amorphous SiO2 with 4.1 OH per nm², etch step (*O)3Si(OH) + H2O(g) → (*O)2Si(OH)2 + *OH (H2O breaking the Si-O back bond, with a neighbouring group of the surface as the proton's relay), at the Si that starts bonded to O at 1.59, O at 1.62, O at 1.64 and O at 1.65 Å, whose 1.65 Å bond breaks, 1.45 nm² cell / r2SCAN+rVV10 (remark: one patch of a glass that a learned potential made; one site of one small amorphous model; the surface is metastable, as it has a lower form) / outward dipole moment of the cell with the products adsorbed, relative to the unreacted surface: 0.23 e Å
(NH$_2$ + H)/Si(100)-(2×1) at one pair per dimer with all NH$_2$ along the same edge of the row, reaction N-H* + BCl3 → N-BCl2* + HCl (first ligand exchange), 1.18 nm² supercell / r2SCAN+rVV10 / Δμ$_⊥$ per cell after the step vs. the surface before it (positive outward, any gas product removed): -0.16 e Å